Simulation summary

| crystal | system | method | remark | result |
|---|---|---|---|---|
| O vacancy in the interface region of SiO2 on Si(001), model 3 | 2.0 Å into the amorphous SiO2 from interface 1, total charge 0, reaction: Si-Si + H2O → Si-OH + H-Si | r²SCAN+rVV10 | one path at one site in one model; not checked against measurements | forward barrier height 1.04 eV; backward barrier 2.16 eV; total-energy change from initial to final state -1.12 eV |
| a-HfO2/a-SiO2 interface with a nearby oxygen vacancy | 1.4 Å into the amorphous SiO2 from interface 2, total charge +1, reaction: H in the O vacancy → the vacancy + H on a nearby anion | HSE | one path at one site in one model; an end point may not be fully relaxed; may include a change elsewhere in the stack; more than one step, with one saddle converged; the reactants have a lower arrangement; not checked against measurements | forward barrier height 3.08 eV |
| O vacancy near the interface of HfO2/SiO2 on Si(001) (model 2) | 0.5 Å into the amorphous SiO2 from interface 1, the upper (001) face of Si against SiO2, total charge 0, reaction: Si-Si + H2O → Si-OH + H-Si | HSE | one path at one site in one model; the bonds that change differ from those named; not checked against measurements | forward barrier height 2.57 eV; backward barrier 2.40 eV; total-energy change from initial to final state 0.17 eV |
| regular Si–O bond near the interface between amorphous SiO2 and amorphous Al2O3 on top of it | 0.4 Å into the amorphous Al2O3 from interface 1, total charge 0, reaction: Si-O + HF → Si-F + H-O | r²SCAN | one path at one site in one model; an end point may not be fully relaxed; not checked against measurements | forward barrier height 1.94 eV; backward barrier 0.79 eV; total-energy change from initial to final state 1.15 eV |
| Si dangling bond with two N and one O back bonds near the Si(001)/Si4O5N2 interface | 4.1 Å into the amorphous Si4O5N2 from interface 1, total charge 0, reaction: Si-H + HCl → Si-Cl + H2 | HSE | one path at one site in one model; not checked against measurements | forward barrier height 0.68 eV; backward barrier 0.65 eV; total-energy change from initial to final state 0.02 eV |
| O-vacancy defect near the SiO2/Si0.25Ge0.75(001) interface, Si0.25Ge0.75 strain-free | 0.1 Å into the Si0.25Ge0.75 from interface 1, total charge 0, reaction: Si-Si + H2 → Si-H + H-Si | HISS | one path at one site in one model; may include a change elsewhere in the stack; the reactants have a lower arrangement; not checked against measurements | forward barrier height 2.31 eV; total-energy change from initial to final state -0.04 eV |
| Ge dangling bond with two Ge and one O back bonds near the Ge(001)/GeO2 interface | 0.9 Å into the Ge from interface 1, total charge 0, reaction: Ge• + HF → Ge-F + H | r²SCAN | one path at one site in one model; a route with other bond changes is lower; an end point may not be fully relaxed; more than one step, with one saddle converged; the path dips below its start; not checked against measurements | forward barrier height 1.55 eV |
| a regular O atom near the interface of HfO2 on Si(001) | 1.2 Å into the amorphous HfO2 from interface 2, the lower (001) face of Si against HfO2, total charge +1, reaction: H in a bond of the channel → H on the interface's O | HISS | one path at one site in one model; the reactants have a lower arrangement; not checked against measurements | forward barrier height 1.35 eV; total-energy change from initial to final state -0.73 eV |
| O vacancy near the interface of a-Al2O3 on ML MoS2 | 2.6 Å into the amorphous Al2O3 from interface 2, total charge +1, reaction: H in the O vacancy → the vacancy + H on a nearby anion | r²SCAN+rVV10 | one path at one site in one model; not checked against measurements | forward barrier height 2.01 eV; backward barrier 0.58 eV; total-energy change from initial to final state 1.43 eV |
| Ge dangling bond with two Ge and one O back bonds near the Ge(001)/HfO2 interface | 0.4 Å into the Ge from interface 2, the lower (001) face of Ge against HfO2, total charge 0, reaction: Ge-H + H2O → Ge-OH + H2 | HISS | one path at one site in one model; an end point may not be fully relaxed; may include a change elsewhere in the stack; more than one step, with one saddle converged; the path dips below its start; not checked against measurements | forward barrier height 0.47 eV |
| near-interfacial O vacancy in the Al2O3/In0.5Ga0.5As(001) heterostructure (As-terminated substrate) | 5.2 Å into the amorphous Al2O3 from interface 1, the upper As-terminated (001) face of In0.5Ga0.5As against Al2O3, total charge 0, reaction: the O vacancy + H2 → 2 H on its cations | RPBE | one path at one site in one model; not checked against measurements | forward barrier height 0.44 eV; backward barrier 1.52 eV; total-energy change from initial to final state -1.09 eV |
| Si dangling bond with two Si and one O back bonds near the Si(001)/Al2O3 interface | 0.6 Å into the Si from interface 2, the lower (001) face of Si against Al2O3, total charge 0, reaction: Si-H → H in one of that atom's back bonds | HISS | one path at one site in one model; the same calculation in HSE06 missed its lab check | forward barrier height 2.29 eV; backward barrier 0.10 eV; total-energy change from initial to final state 2.19 eV |